{"compound": "In3 O7 V1", "space_group": "#160", "system": "+1% biaxial strain in the (0001) plane", "method": "PET-MAD-S 1.6+D3(BJ) (machine-learned potential)", "strain energy E_s [meV per atom]": 0.635, "avg. in-plane stress (+ = tension) [GPa]": 0.700}
{"compound": "Ga1 Mn3", "space_group": "#25", "method": "MACE-MPA-0 (machine-learned potential)", "bulk modulus [GPa]": 85}
{"compound": "Al4 Mn1 Rh2", "space_group": "#166", "method": "PET-OMat-S (machine-learned potential)", "ΔE_f [eV per atom]": -0.72}
{"compound": "La1 Na2 Sb1 Se4", "space_group": "#10", "method": "WC", "hole effective mass m_h* harmonically averaged over directions [m_e]": 0.389}
{"compound": "HfTa2Si2", "space_group": "P4/mbm", "method": "LDA", "density of states within about 0.2 eV of the Fermi energy [states/eV per atom]": 0.222}
{"compound": "Mg4 O7 Zn3", "space_group": "#166", "system": "at 4 GPa", "method": "LDA", "electron effective mass m* [m_e]": 0.32}
{"compound": "Ag3 Au1", "space_group": "#25", "method": "HSEsol", "remark": "doubtful", "density of states within about 0.2 eV of the Fermi energy [states/eV per atom]": 0.249, "mean Fermi velocity ⟨v_F⟩ [10⁵ m/s]": 13.60}
{"compound": "caesium tellurate", "space_group": "#139", "method": "PBEsol", "min. optical phonon freq. at Γ (imag. as negative) [cm^-1]": 76.05, "mean electronic dielectric constant ε_∞": 4.211, "directionally averaged long-wavelength refractive index": 2.052}
{"compound": "Hg2 Li1 S4 Tl1", "space_group": "#121", "method": "r2SCAN", "bulk modulus [GPa]": 45}
{"compound": "Zr2O", "space_group": "P42/mnm", "method": "PBEsol", "atomic volume [Å^3/atom]": 15.6}
{"compound": "Hf1 O6 Sr1 Ti2", "space_group": "#123", "system": "at 2 GPa", "method": "LDA", "density of states within about 0.2 eV of the Fermi energy [states/eV per atom]": 0.433}
{"compound": "gadolinium orthovanadate", "space_group": "#141", "system": "-1.6% uniaxial strain along [001]", "method": "MVS", "magnetic moment per atom [Bohr magnetons per atom]": 1.17}
{"compound": "CuFeBr2I2", "space_group": "P1", "system": "+2% biaxial strain in the (010) plane, other dimensions held", "method": "r2SCAN", "remark": "doubtful", "hole effective mass m_h* harmonically averaged over directions [m_e]": 1.987}
{"compound": "Ag6 Ta7", "space_group": "#166", "method": "r2SCAN", "density of states within about 0.4 eV of the Fermi energy [states/eV per atom]": 0.767}
{"compound": "Mg5 Zn1", "space_group": "#38", "method": "PBEsol", "density of states within about 0.2 eV of the Fermi energy [states/eV per atom]": 0.346}
{"compound": "ordered YGa₂Sc₀.₅Al₀.₅N₄", "space_group": "#38", "system": "-1% uniaxial strain along [001]", "method": "r2SCAN", "lowest photon energy hν with α ≥ 10 μm⁻¹ [eV]": 3.508, "optical reflectance for 589 nm light [%]": 20.36, "real refractive index (589 nm)": 2.645, "extinction coefficient at 589 nm": 0.000, "real refractive index (193 nm)": 2.310, "extinction coefficient at 193 nm": 1.752}
{"compound": "Ge2BiSc3Te8", "space_group": "Pm", "system": "+0.5% uniaxial strain along [010]", "method": "rev-vdW-DF2", "strain energy E_s [meV per atom]": 0.125, "stress along the uniaxial loading direction (positive for tension) [GPa]": 0.272}
{"compound": "Ni1 Pt1 W2", "space_group": "#123", "method": "PBEsol", "density of states within about 0.4 eV of the Fermi energy [states/eV per atom]": 0.829, "E − E(Pmmm ordering) [meV per atom]": 2.961}
{"compound": "chalcopyrite magnesium germanium diphosphide", "method": "LDA", "calculated direct band gap [eV]": 1.250, "observed": "MgGeP2 (sphalerite, F-43m): band gap = 2.0 eV"}
{"compound": "Ge1 Mg4 O5", "space_group": "#139", "system": "at 15 GPa", "method": "PBEsol", "remark": "doubtful", "optical reflectance for 589 nm light [%]": 13.91, "extinction coefficient at 589 nm": 0.491}
{"compound": "Ag1 O2 Sr1", "space_group": "#123", "method": "r2SCAN", "density of states within about 0.2 eV of the Fermi energy [states/eV per atom]": 0.152, "mean Fermi velocity ⟨v_F⟩ [10⁵ m/s]": 8.435, "polycrystalline shear modulus in the Voigt-Reuss-Hill approximation [GPa]": 53.47, "E_Hill [GPa]": 137.2, "elastic stiffness constant C11 [GPa]": 276.9, "elastic stiffness constant C12 [GPa]": 112.4}
{"compound": "ordered Cs₀.₅Na₀.₅Br", "space_group": "#129", "system": "-0.75% biaxial strain in the (001) plane", "method": "r2SCAN", "calculated direct band gap [eV]": 4.873}
{"compound": "C₆H₁₂Bi₂O₈", "space_group": "#2", "method": "rVV10", "electron effective mass m* [m_e]": 1.33}
{"compound": "K2 Ni2 O3", "space_group": "#96", "method": "PBE+U", "ΔE_f [eV per atom]": -1.16}